Within the study of adsorption in HSE06 (starting from r²SCAN's structures), the (010) surface of Hf5C4N (space group Immm) is found to have an adsorption energy of H by HSE06 of -0.30 eV, an adsorption energy of OH by HSE06 of -0.73 eV and an adsorption energy of H less that of OH by HSE06 of 0.43 eV.

Within the study of adsorption in HSE06 (starting from r²SCAN's structures), the (0001) surface of TaPt9Pb2 (space group P-3m1) is found to have an adsorption energy of H by HSE06 of -0.46 eV, an adsorption energy of S by HSE06 of -1.01 eV and an adsorption energy of H less that of S by HSE06 of 0.55 eV.

Within the study of adsorption in HSE06 (starting from r²SCAN's structures), the (110) surface of chalcopyrite MgSiAs2 (slab: large) is found to have an adsorption energy of H by HSE06 of 0.01 eV.

Within the study of adsorption in HSE06 (starting from r²SCAN's structures), the (0001) surface of LiZrTiTaC2S2 (space group P63mc) is found to have an adsorption energy of H by HSE06 of 0.37 eV.

The (001) surface of Hf2NiGe2PS (space group P4/nmm) was studied in the study of adsorption in HSE06 (starting from r²SCAN's structures), where its adsorption energy of H by HSE06 equals 0.61 eV, its adsorption energy of CO by HSE06 equals -0.49 eV and its adsorption energy of H less that of CO by HSE06 equals 1.10 eV.

The (10-12) surface of Mg2CdO3 (space group P-3m1) was studied in the study of adsorption in HSE06 (starting from r²SCAN's structures) (remark: at this coverage), where its adsorption energy of H by HSE06 equals 0.36 eV.

The (100) surface of rock-salt ZrC was studied in the study of adsorption in HSE06 (starting from r²SCAN's structures), where its adsorption energy of H by HSE06 equals -0.75 eV, its adsorption energy of N by HSE06 equals -0.17 eV and its adsorption energy of H less that of N by HSE06 equals -0.58 eV.

Within the study of adsorption in HSE06 (starting from r²SCAN's structures), the (0001) surface of CuS (space group P-3m1) is found to have an adsorption energy of H by HSE06 of -1.31 eV.

The (01-11) surface of MgPt2Al2 (space group P-3m1) was studied in the study of adsorption in HSE06 (starting from r²SCAN's structures), where its adsorption energy of H by HSE06 equals -0.43 eV.

The (102) surface of Sr5CaSi2O10 (space group P4cc) was studied in the study of adsorption in HSE06 (starting from r²SCAN's structures) (remark: on one of two sides that nearly tie; at this coverage), where its adsorption energy of H by HSE06 equals 0.18 eV.

Within the study of adsorption in HSE06 (starting from r²SCAN's structures), the (001) surface of Ni2Sn5 (space group I4/mmm) is found to have an adsorption energy of H by HSE06 of 0.50 eV.

The (001) surface of UAl2Si (space group P4/mmm) was studied in the study of adsorption in HSE06 (starting from r²SCAN's structures), where its adsorption energy of H by HSE06 equals -0.08 eV.

Within the study of adsorption in HSE06 (starting from r²SCAN's structures), the (0001) surface of Co2Si5 (space group P-3m1) is found to have an adsorption energy of H by HSE06 of -0.51 eV, an adsorption energy of S by HSE06 of -0.13 eV and an adsorption energy of H less that of S by HSE06 of -0.38 eV.

The (001) surface of AuHf30SbC15TeBr28 (space group Cm) was studied in the study of adsorption in HSE06 (starting from r²SCAN's structures), where its adsorption energy of H by HSE06 equals -0.56 eV.

Within the study of adsorption in HSE06 (starting from r²SCAN+rVV10's structures), the (001) surface of CsRb2VSe3S (space group Pnma) (slab: large) is found to have an adsorption energy of H by HSE06 of -0.11 eV.

Within the study of adsorption in HSE06 (starting from r²SCAN's structures), the (101) surface of SrZnO2 (space group Pnma) is found to have an adsorption energy of H by HSE06 of 0.36 eV.

The (10-14) surface of Ti2ON (space group R-3m) was studied in the study of adsorption in HSE06 (starting from r²SCAN's structures), where its adsorption energy of H by HSE06 equals -0.41 eV.

Within the study of adsorption in HSE06 (starting from r²SCAN's structures), the (001) surface of IrCu (space group C2/m) is found to have an adsorption energy of H by HSE06 of -0.32 eV, an adsorption energy of CO by HSE06 of -0.71 eV and an adsorption energy of H less that of CO by HSE06 of 0.40 eV.

The (11-20) surface of BaTaF6 (space group R-3) (slab: large) was studied in the study of adsorption in HSE06 (starting from r²SCAN's structures), where its adsorption energy of H by HSE06 equals -0.32 eV.

The (001) surface of Pt8Ge5As3Se8 (space group P1) was studied in the study of adsorption in HSE06 (starting from r²SCAN's structures), where its adsorption energy of H by HSE06 equals -0.37 eV.

Within the study of adsorption in HSE06 (starting from r²SCAN's structures), the (110) surface of Ni2Cu2Zn3Sn (space group I-42d) is found to have an adsorption energy of H by HSE06 of -0.40 eV.

Within the study of adsorption in HSE06 (starting from r²SCAN's structures), the (001) surface of GaVF5 (space group C2/c) (slab: large) is found to have an adsorption energy of H by HSE06 of 0.53 eV.

Within the study of adsorption in HSE06 (starting from r²SCAN's structures), the (012) surface of CoNi3Si4 (space group P21/m) is found to have an adsorption energy of H by HSE06 of -0.70 eV, an adsorption energy of S by HSE06 of -1.21 eV and an adsorption energy of H less that of S by HSE06 of 0.51 eV.

Within the study of adsorption in HSE06 (starting from r²SCAN's structures), the (210) surface of NiB (space group Pnma) is found to have an adsorption energy of H by HSE06 of -0.41 eV, an adsorption energy of CO by HSE06 of -1.18 eV and an adsorption energy of H less that of CO by HSE06 of 0.77 eV.

The (001) surface of Hf6PtC4Cl3 (space group C2/m) was studied in the study of adsorption in HSE06 (starting from r²SCAN's structures), where its adsorption energy of H by HSE06 equals 0.60 eV.

The (100) surface of ZnIn2Se4 (space group I-4) was studied in the study of adsorption in HSE06 (starting from r²SCAN+rVV10's structures), where its adsorption energy of H by HSE06 equals 0.33 eV.

The (0001) surface of Ti6CuHgC3Bi (space group R3m) was studied in the study of adsorption in HSE06 (starting from r²SCAN's structures) (remark: on one of two sides that nearly tie), where its adsorption energy of H by HSE06 equals -1.00 eV.

The (010) surface of Sr4Ni3O10 (space group P21/c) was studied in the study of adsorption in HSE06 (starting from r²SCAN's structures), where its adsorption energy of H by HSE06 equals -3.08 eV.

Within the study of adsorption in HSE06 (starting from r²SCAN's structures), the (001) surface of Pt6Si2As (space group I4/mmm) is found to have an adsorption energy of H by HSE06 of -0.45 eV, an adsorption energy of S by HSE06 of 0.02 eV and an adsorption energy of H less that of S by HSE06 of -0.46 eV.

The (101) surface of LaPdGa (space group Pnma) was studied in the study of adsorption in HSE06 (starting from r²SCAN's structures), where its adsorption energy of H by HSE06 equals -0.61 eV, its adsorption energy of CO by HSE06 equals -1.22 eV and its adsorption energy of H less that of CO by HSE06 equals 0.61 eV.

Within the study of adsorption in HSE06 (starting from r²SCAN's structures), the (0001) surface of Ni3In2Sb (space group P-6m2) is found to have an adsorption energy of H by HSE06 of -1.03 eV, an adsorption energy of S by HSE06 of -1.96 eV and an adsorption energy of H less that of S by HSE06 of 0.93 eV.

Within the study of adsorption in HSE06 (starting from r²SCAN's structures), the (01-11) surface of CaAl2C2 (space group P-3m1) (slab: large) is found to have an adsorption energy of H by HSE06 of -0.06 eV.